First-principles data

Crystal & Symmetry & System & Functional & Remark & Result \\
\hline
amorphous In-Ga-Zn-O (In:Ga:Zn = 3:1:1) & - & In atom (bonded to 5 O; to 6 O without the defect; 3.64 Å from the defect) at an O vacancy holding one H (charge +1; as H on metal; the missing O was bonded to 2 In and 2 Zn; nearest metals Zn at 1.5 Å, In at 2.2 Å, In at 2.3 Å, Zn at 2.3 Å and Zn at 3.4 Å) & LAK on r2SCAN geometries & such values missed their lab check, which had only other elements; a learned potential made the glass & C_Q (e²qQ/h) of ¹¹⁵In 221 MHz \\
IrSi & Pnma & F migration by the interstitial mechanism, at rest F takes a site of Si and pushes that atom out & PBEsol on rescaled r2SCAN geometries & not checked against measurements; one hop wasn't confirmed by a DFT saddle, so a barrier may be higher & migration barrier for 3D diffusion without ZPE correction 1.25 eV; 3D diffusion barrier with r2SCAN zero-point correction 1.22 eV \\
amorphous Ga-Zn mixed oxide with a molar Ga-to-Zn ratio of 2:1 & - & O atom (bonded to 2 Ga and 2 Zn at 1.88 to 2.13 Å) (the lower in coupling of 2 such), defect-free, quenched sample 3 & LAK on r2SCAN geometries & such values missed their lab check; a learned potential made the glass & oxygen-17 quadrupolar coupling C_Q -2.49 MHz \\
amorphous In-Zn mixed oxide with a molar In-to-Zn ratio of 2:1 & - & O atom (neighbours In at 2.14 Å (which has 5 O), In at 2.17 Å (6 O), In at 2.19 Å (5 O), In at 2.25 Å (5 O); 2.91 Å from the defect) at an O vacancy (charge +2; the missing O was bonded to 2 In and 2 Zn; nearest metals Zn at 2.0 Å, In at 2.2 Å, Zn at 2.3 Å, In at 2.4 Å and In at 3.6 Å), 1 eV broadening, energy scale calibrated to ZnO's measured peak & r2SCAN with half a core hole & such values missed their lab check; a learned potential made the glass; includes a lasting rearrangement of the glass & O K-edge onset energy (σ = 0.25 Mb) 531.42 eV; spectral centroid E$_{c}$ of the oxygen K-edge absorption in the range 528 to 548 eV 538.35 eV; O K-edge XAS peak position (1st of 3 peaks) 533.2 eV; position of the 2nd of 3 oxygen K-edge absorption peaks 536.2 eV; energy of the 3rd of 3 peaks in the O K-edge XAS spectrum 540.4 eV \\
reaction Rh(MeCp)(chd)* → Rh(chd)* + (MeCp)* on Rh(111) precovered with 7.6 CO per nm² & - & 1.57 nm² cell, chd: 1,3-cyclohexadiene & RPBE//rev-vdW-DF2 & the saddle is mainly another motion than the bond's breaking; the reactant is unbound in this method, so this means little & energy barrier for the surface reaction from the adsorbed initial state 0.51 eV \\
S adatom on Nb(110) & - & - & r2SCAN+rVV10 & - & shortest distance to an Nb atom at the most stable adsorption site 2.42 angstrom; h$_{ad}$ at the global-minimum site (zero at the clean surface's outermost atom) 1.70 angstrom; QTAIM (Bader) charge at the minimum-energy site -1.08 e; magnitude of the Hirshfeld atomic spin population N↑ − N↓ of the adatom at the minimum-energy site 0.00 μB \\
beta-Si$_{3}$N$_{4}$ & - & defect pair of a N vacancy defect and a Hf dopant on a Si site (v$_{\mathrm{N}}$–Hf$_{\mathrm{Si}}$), charge -1, on the N site with 3 Si at 1.73 Å & DFT-r2SCAN & such values missed their lab check; the frozen core may make Si's shifts 10 to 20% too large & silicon 2p initial-state core-level shift (CLS) in binding energy with respect to the pristine crystal, for the one atom with the lower value among 2 inequivalent types 2.1 Å from the center of the defect -1.63 eV; initial-state ΔE$_{B}$(Si 2p) w.r.t. perfect crystal (one atom at r = 2.1 Å from defect center, higher-valued of 2 site types at this r) -1.57 eV; initial-state E$_{B}$(defective) − E$_{B}$(pristine) for Si 2p, averaged over 2 atoms 3.2 Å from the defect center -0.67 eV; initial-state Si 2p core-level binding energy shift relative to the pristine crystal for an atom 3.6 Å from the defect center -0.73 eV \\
RuAl & Pm-3m & Sc on Ru's site & DFT-r2SCAN & - & Sc Bader charge 1.42 e; Sc magnetic moment 0 μB; defect relaxation volume 9.0 Å^3; minimum Sc-Al distance 2.77 angstrom; minimum Sc-Ru distance 2.88 angstrom \\
polar o-Hf$_{0.25}$Zr$_{0.75}$O$_{2}$ with 3.12% of the cations replaced by Ba and 1.56% of the O sites left vacant as compensation & - & stress-free, one quasi-random Zr24Hf7BaO63 cell, lowest unconstrained path found for polarization reversal in 32 formula units & DFT-r2SCAN & not checked against measurements & energy barrier for polarization reversal 54.2 meV per formula unit \\
the aqueous cleavage of the Zn-Se bond of Zn(OH)(H2O)2-SeH (a cluster model of ZnSe) by HBr & - & 3 further explicit waters, etchant at 1 mol/L, its parts already together, an alternative to the lowest path found, direct path with no adduct & ωB97M-V/C-PCM//B3LYP-D4 & this method missed its lab check; the metal has fewer neighbors than in many solids, so may react far more easily than its film; the metal may hold too few waters; ωB97M-V's barriers on metals are below measured ones & largest free energy barrier at 25 °C measured from the reactants or any preceding minimum 50.0 kJ mol⁻¹ \\
IrF$_{6}$(ads) → IrF$_{5}$(ads) + F(ads) on Ir(211) at an Al precoverage of 3.7 nm⁻² & - & 1.09 nm² cell & r2SCAN+rVV10//rev-vdW-DF2 & the same calculation in rev-vdW-DF2 missed its lab check on clean surfaces' barriers; the surface itself rearranges; the clean surface was searched harder than the layer; the clean surface's value is doubtful; it binds differently on the clean surface & transition-state destabilisation relative to the clean surface, both energies referenced to the gas (positive = less stable) -2.68 eV \\
TiN(001)/a-SiO$_{2}$/TiN(001) MIM structure with 1.7 added oxygen atoms per nm² & - & Ti atom (bonded to 1 H at 1.74 Å and 6 N at 2.13 to 2.19 Å; bonded to the added H; 2.2 Å into the electrode from the electrode's outer plane) at interstitial H (3.2 Å into the electrode from the electrode's outer plane) in a stack & DFT-r2SCAN & one small model of the interface & q$_{Bader}$(Ti) in the ground state 1.77 e \\
solid Ga$_{2}$O$_{3}$ & C2/m & etch reaction 1/2 Ga2O3(s) + 3 HCl(g) + NMe3(g) → GaCl3(NMe3)(g) + 1.5 H2O(g) & rev-vdW-DF2//r2SCAN+rVV10 & only r2SCAN+rVV10 has a lab check's verdict & energy of the overall reaction per atom removed -1.76 eV \\
amorphous In-Ga-Zn-O (In:Ga:Zn = 5:1:6) & - & Ga atom (bonded to 4 O at 1.81 to 1.88 Å), defect-free, quenched sample 6 & LAK on r2SCAN geometries & such values missed their lab check; a learned potential made the glass & ⁷¹Ga quadrupole coupling C_Q (eQV_zz/h) 10.7 MHz \\
Hf & #194 & C bound to a monovacancy, C next to 6 Hf & DFT-r2SCAN & - & minimum C-Hf distance 2.23 angstrom; C distance to the closest unrelaxed Hf site (occupied sites only) 2.20 angstrom; distance from C to the nearest Hf vacancy 5.2 angstrom \\
amorphous In-Ga mixed oxide with a molar In-to-Ga ratio of 1:1 & - & O atom (neighbours Ga at 1.80 Å (which has 4 O), In at 2.05 Å (5 O), In at 2.21 Å (6 O)), defect-free, quenched sample 8, 1 eV broadening, energy scale calibrated to ZnO's measured peak & LAK with a full core hole on r2SCAN geometries & such values missed their lab check; a learned potential made the glass & O K-edge onset energy (σ = 0.25 Mb) 532.00 eV; spectral centroid E$_{c}$ of the oxygen K-edge absorption in the range 528 to 548 eV 538.71 eV; O K-edge XAS peak position (1st of 3 peaks) 533.9 eV; position of the 2nd of 3 oxygen K-edge absorption peaks 537.8 eV; energy of the 3rd of 3 peaks in the O K-edge XAS spectrum 540.1 eV \\